Simulation summary

At the r²SCAN level, Na2Al2Si3O10·3H2O (space group Cc) shows an Al 3p PDOS per atom integrated over occupied states of 0.7, a band center ε_3p − E_VBM of occupied Al states of -3.44 eV, a H 1s PDOS per atom integrated over occupied states of 0.4, a band center ε_1s − E_VBM of occupied H states of -6.37 eV, a Si 3p PDOS per atom integrated over occupied states of 0.9 and a band center ε_3p − E_VBM of occupied Si states of -4.11 eV.
According to r2SCAN+U, Mn2HfSnO6 (space group R3) has a Sn 5p PDOS per atom integrated over occupied states of 0.9, a band center ε_5p − E_VBM of occupied Sn states of -5.06 eV, an O 2p PDOS per atom integrated over occupied states of 5.1 and a band center ε_2p − E_VBM of occupied O states of -3.34 eV.
According to r²SCAN, Zr4PdZn (space group P4/mmm) has a Zr 4d PDOS per atom integrated over occupied states of 3.1, a band center ε_4d − E_F of occupied Zr states of -1.65 eV, a Pd 4d PDOS per atom integrated over occupied states of 9.2, a band center ε_4d − E_F of occupied Pd states of -3.83 eV, a Zn 3d PDOS per atom integrated over occupied states of 9.9 and a band center ε_3d − E_F of occupied Zn states of -7.35 eV.
At the r2SCAN+rVV10 level, Ba3Ni2Sb4 (space group C2/m) shows a Ba 5p PDOS per atom integrated over occupied states of 6.0, a band center ε_5p − E_F of occupied Ba states of -13.77 eV, a Ni 3d PDOS per atom integrated over occupied states of 9.0, a band center ε_3d − E_F of occupied Ni states of -1.66 eV, a Sb 5s PDOS per atom integrated over occupied states of 1.7 and a band center ε_5s − E_F of occupied Sb states of -9.23 eV.